Calculated properties

Compound  System  Method  Remark  Result
α-cristobalite SiO2(101) with 4.9 single silanols per nm²  band of the O-H stretch of weakly hydrogen-bonded OH bonded to Si (the lower in wavenumber of 2 such; one mode per cell) at the reacting site after the step Sn-O-H* + HfCl4 → Sn-O-HfCl3* + HCl (earlier: SnCl4 binds at O-H and loses Cl as HCl, then H2O replaces the grafted group's Cl with OH, releasing HCl (three times)), 1.6 nm² cell  PBEsol  such values missed their lab check in r2SCAN+rVV10; the product may have lower forms  harmonic wavenumber 3527 cm-1
H/Si(100)-(2×1) at 1 ML coverage (one H on each dimerized Si)  band of the C-H stretch of CH bonded to two C and Hf (8 modes per cell) at the reacting site after the step Si-H* + Hf(MeCp)2Me(OMe) → Si-Hf(MeCp)2(OMe)* + CH4, 1.2 nm² per periodic cell  PBEsol  the product may have lower forms  harmonic wavenumber (intensity-weighted mean) 3134 cm-1
β-Si₃N₄(0001) with 6.0 NH₂/nm² and 6.0 NH/nm²  band of the symmetric Si-N stretch of NH bonded to two Si (mixed with the rock of CH3 bonded to Si; symmetric Si-C stretch of CH3 bonded to Si; one mode per cell) at the reacting site after the step N-H* + SiMe3Cl → N-SiMe2Cl* + CH4, 1.5 nm² per periodic cell  rev-vdW-DF2  such values missed their lab check in r2SCAN+rVV10; the product may have lower forms; less sure, as it couples to atoms that were held  harmonic wavenumber 707 cm-1
bare Ir(111)  band of the C-H stretch of CH bonded to two C and Ru (the higher in wavenumber of 2 such; 6 modes per cell) at the reacting site after the step Ru(EtCp)2 → C14H17Ru* + H* (Ru(EtCp)2 dissociates at a C-H bond of an ethyl's CH3), 1.0 nm² cell  rev-vdW-DF2  such values missed their lab check in r2SCAN+rVV10; the product may have lower forms  harmonic wavenumber (intensity-weighted mean) 3136 cm-1